Calculated properties

crystal & system & method & Σq_Bader over the original adsorbate atoms [e] & adsorbate-induced work-function shift, Δφ [eV] \\
\hline
GeH4 adsorbed on bare Cu(100) & coverage 0.99 per nm², reacted: split into GeH3 (on Cu) and H (on Cu), 1 Ge-H bond opened & r2SCAN+rVV10 & -0.50 & -0.16 \\